We ran r2SCAN+rVV10 with HSE06 band edges on rhombohedral NdAlO₃ (0001)/tetragonal MgF₂ (101) (remark: 4f levels left out) and found that its valence band offset of NdAlO₃ with respect to MgF₂ is 2.65 eV and its conduction band offset of NdAlO₃ with respect to MgF₂ is -1.31 eV. When P63mc InN(10-10) on I41/amd TiO2(112) is calculated with r2SCAN+rVV10 with HSE06 band edges, the valence band offset of InN with respect to TiO₂ is 2.12 eV and the conduction band offset of InN with respect to TiO₂ is -0.79 eV. When orthorhombic SrZnO₂ (101)/tetragonal InGaSb₂ (100) [zincblende (110)] is calculated with r2SCAN+rVV10 with HSE06 band edges, the valence band offset of SrZnO₂ with respect to InGaSb₂ is -1.62 eV and the conduction band offset of SrZnO₂ with respect to InGaSb₂ is 2.13 eV. When orthorhombic Si₂N₂O (110)/trigonal TiS₂ (0001) is calculated with r2SCAN+rVV10 with HSE06 band edges, the valence band offset of Si₂N₂O with respect to TiS₂ is -1.48 eV and the conduction band offset of Si₂N₂O with respect to TiS₂ is 4.56 eV. We ran r2SCAN+rVV10 with HSE06 band edges on cubic YNiBi (110)/antifluorite Mg₂Si (110) and found that its valence band offset of YNiBi with respect to Mg₂Si is 0.60 eV and its conduction band offset of YNiBi with respect to Mg₂Si is 0.28 eV. When rhombohedral Ba₃Nb₂O₈ (0001)/perovskite SrBiO₃ (011) is calculated with r2SCAN+rVV10 with HSE06 band edges, the valence band offset of Ba₃Nb₂O₈ with respect to SrBiO₃ is -2.43 eV and the conduction band offset of Ba₃Nb₂O₈ with respect to SrBiO₃ is 2.67 eV. We ran r2SCAN+rVV10 with HSE06 band edges on tetragonal CuInSe₂ (101)/tetragonal CuGaSe₂ (101), lattice match 2 (remark: not checked against measurements) and found that its valence band offset of CuInSe₂ with respect to CuGaSe₂ is 0.03 eV and its conduction band offset of CuInSe₂ with respect to CuGaSe₂ is -0.59 eV. When zinc-blende AlSb (110)/wurtz-stannite Cu₂MgSiS₄ (010) is calculated with r2SCAN+rVV10 with HSE06 band edges, the valence band offset of AlSb with respect to Cu₂MgSiS₄ is 1.04 eV and the conduction band offset of AlSb with respect to Cu₂MgSiS₄ is -0.51 eV.